First-principles data

- Mg2ZnO3 (space group P-3m1), Bi substituting for Zn, 1 in 4: r2SCAN substitutional energy 5.72 eV
- beryllium zinc magnesium sulfide BeZnMg6S8 (space group Amm2, #38): SG4 electron effective mass 0.25 m0
- ZnInAsTe (space group R3m), (11-20) surface, 4.3 Å film: r2SCAN+rVV10 ionisation energy 5.42 eV
- Sr2CaPdAl3Ge2 (space group Amm2, #38): r2SCAN polycrystalline shear wave velocity 2.964 km s⁻¹, Debye temperature from elastic constants 347.8 K
- Ca4Ni (space group R-3m): r2SCAN near-Fermi-level density of states (DOS, window half-width ≈ 0.4 eV) 0.689 states/eV per atom
- Ta (space group Im-3m), Cr substituting for Ta, 1 in 32: HSE06 substitutional energy 1.19 eV
- chalcopyrite CdGeP2 (space group I-42d), Co substituting for Ge, 1 in 8: LDA total spin moment per cell 1 μB, largest local magnetic moment (spin contribution) 0.619 μB
- cesium sodium tantalum sulfide CsNa2TaS4 (space group I-42m, #121), (100) surface, 14.4-Å-thick slab: PBEsol conduction band minimum below the vacuum level 3.68 eV
- calcium cobalt arsenide CaCo2As2 (space group P4/nmm, #129): HISS theoretical band gap Eg 0.00 eV
- VMnRuCo intermetallic (space group F-43m, #216), (110) surface, 4.1-Å-thick slab: PBEsol (remark: doubtful) theoretical band gap Eg 0.00 eV
- CoPt4 intermetallic, (10-11)-oriented slab, parent-cubic {733} orientation, thickness of about 7 Å, with replacement of the outermost platinum by palladium: vdW-DF-cx vacuum work function 5.21 eV
- Ca6Zn5Ga intermetallic (space group Cmmm, #65), neutral zinc vacancy defect (site 1 of 3), pure-element reservoirs, 36-atom supercell: r2SCAN E_form 0.63 eV